| compound | space group | system | method | remark | ΔE_sub [eV] |
|---|---|---|---|---|---|
| La₆As₂SbBi₃ | P1̄ | substitutional Te impurity at the Bi site (site 2 of 2), 1 in 9 | PET-MAD-S 1.6 (machine-learned potential) | - | -1.76 |
| HfNi2Si2 | I4/mmm | Ca substituting for Hf, 1 in 5 | HSE06 hybrid DFT | doubtful: it includes the strain energy of another functional's geometry | 1.23 |
| VSi2 | P3212 | Co substituting for Si, 1 in 18 | BEEF-vdW | - | 1.20 |
| CdZn₃Si₂O₈ | Imm2 | substitutional Ge impurity at the Si site, 1 in 4 | PET-OMat-S (machine-learned potential) | - | 2.56 |
| ZnTe | F-43m | Re substituting for Zn, 1 in 16 | DFT (PBEsol) | - | 4.69 |
| cubic Cu₃N | - | substitutional Hf impurity at the Cu site, 1 in 24 | PET-OMat-S (machine-learned potential) | - | -0.20 |
| fluorite AmO₂ | - | substitutional N impurity at the O site, 1 in 16 | DFT (PBEsol) | - | 3.73 |
| Ag₂HgSnTe₄ (silver mercury tin telluride) | I4̄2m | substitutional In impurity at the Hg site, 1 in 4 | vdW-DF3-opt2 | doubtful: it includes the strain energy of another functional's geometry | -0.53 |
| CuAlI4 | I-4 | Si substituting for Al, 1 in 5 | MACE-MPA-0 (machine-learned potential) | - | 2.05 |
| TaNO | C2/m | Bi substituting for Ta (next to 4 N and 2 O), 1 in 16 | r2SCAN meta-GGA | - | 7.68 |
| InAl₃P₂Sb₂ | Cmm2 | substitutional Si impurity at the Sb site, 1 in 8 | DFT (PBEsol) | - | 0.89 |
| Ga₂AlN₂P | P6₃mc | substitutional Sb impurity at the P site, 1 in 6 | PET-OMat-S (machine-learned potential) | - | 2.30 |
| AuTlSb (gold thallium antimonide) | Pna2₁ | substitutional Pb impurity at the Tl site (site 2 of 2), 1 in 8 | DFT (PBEsol) | - | 0.18 |
| intermetallic Mg₄YCu | Cmmm | substitutional Ca impurity at the Mg site (site 6 of 6), 1 in 32 | r2SCAN meta-GGA | - | 0.36 |
| HfIrAl5 | P4/mmm | Ti substituting for Hf, 1 in 4 | DFT-LDA | doubtful: it includes the strain energy of another functional's geometry | 0.19 |
| intermetallic HfZrCr₄ | F4̄3m | substitutional Sc impurity at the Hf site, 1 in 4 | DFT (PBEsol) | - | 0.67 |
| intermetallic Ba₂Ag₃GaSn₄ | P4̄m2 | substitutional Cd impurity at the Ag site (4-fold site), 1 in 12 | r2SCAN meta-GGA | - | -0.24 |
| infinite-layer CaCuO₂ | - | substitutional Sc impurity at the Cu site, 1 in 8 | vdW-DF-C09 | doubtful: it includes the strain energy of another functional's geometry | -5.52 |
| TaNb7N4 | P3m1 | O substituting for N (site 2 of 4), 1 in 16 | HSE06 hybrid DFT | - | -0.04 |
| W₂S₃Te | - | substitutional vanadium impurity at the W site (next to 5 S and 1 Te) in a sheet, 1 in 12 | r2SCAN+D3(BJ) | - | -0.21 |
| Hf₄ZnGeC₂ | P6̄m2 | substitutional Sc impurity at the Hf site (site 2 of 2), 1 in 16 | HSE06 hybrid DFT | - | 0.29 |
| Pd₂SbTe₃ | P3̄ | substitutional Nb impurity at the Sb site, 1 in 6 | HSE06 hybrid DFT | - | 1.52 |
| La₂AuCu₄Si₃ (lanthanum gold copper silicide) | C222 | substitutional Ga impurity at the Si site (4-fold site), 1 in 9 | DFT (PBEsol) | - | 0.01 |
| Ti2Pd9Al | P4/mmm | Si substituting for Al, 1 in 4 | DFT (PBEsol) | - | 0.75 |